DFT results

bare Mo(110), Ga atom (bonded to 3 C, and to 3 Mo of the surface) of intact adsorbed GaMe3, coverage 0.89 per nm² by r2SCAN ΔSCF on r2SCAN+rVV10 geometries (remark: its lab check passed, but had no case like this; its calibration, in a metal, may not carry over; at best metastable, as a reacted form is lower) → Ga 2p3/2 binding energy (referenced to the Fermi level, calibrated to one measured line) 1116.17 eV